formula; symmetry; system; method; remark; result
Au4Ti; I4/m, tetragonal; -; AM05; -; density of states N(E) averaged over approximately E_F ± 0.4 eV 0.767 states/eV per atom
IrLa2Ca2; P2/m, monoclinic; Pt(Ir), 1 in every 6 substituted; r2SCAN; -; "lattice constant a 5.624 angstrom; unit-cell edge length b 5.624 angstrom; unit cell dimension c 5.895 angstrom; mean dopant-site bond length (CN = 6) 2.906 angstrom; atomic volume change ΔΩ/Ω_0 0.664 %"
3R β-CuCNS; R3m, rhombohedral; Ge(Cu), 1 in every 16 substituted; r2SCAN; -; "net magnetic moment of the simulation cell (spin only) 1 Bohr magnetons; largest single-site spin moment (m_max) 0.130 Bohr magnetons"
AlTi4CN2; P6_3/mmc, hexagonal; -; r2SCAN; -; formation energy per atom -1.42 eV per atom
SrLaAuSTe2; Cmcm; -; LDA; -; computed band gap 0.65 eV
CoAsTe; P213; -; PBEsol; -; "G_VRH 90.51 GPa; aggregate Young's modulus Y (VRH) 219.8 GPa; second-order elastic constant C11 289.7 GPa; second-order elastic constant C12 47.54 GPa; second-order elastic constant C44 74.38 GPa"
Pd7CaTa8; Cm, monoclinic; intermediate defect pair; r2SCAN; -; closest separation of the Ca atom pair 3.306 angstrom
ZrRb2Cl6; I4/m, tetragonal; -; SCAN+rVV10; -; formation energy per atom -2.33 eV per atom
Mo2Nb2S3Se5; Cm, monoclinic; As(Se) (site 1 of 5), 1 in every 15 substituted; HSE06+D3(BJ); doubtful: it includes the strain energy of another functional's geometry; ΔE_sub 1.75 eV
InSbTe4; C2/m; (010) surface, 8.6 Å film; LDA; -; density of states N(E) averaged over approximately E_F ± 0.2 eV 0.557 states/eV per atom
Pt2Mo3Nb3; R32, rhombohedral; -; r2SCAN; -; mean atomic volume 16.4 Å³/atom
PdSbF6; Fm-3m; (001) surface, 4.2 Å film; PET-MAD-S 1.6 (machine-learned potential); -; surface formation energy 0.10 J/m2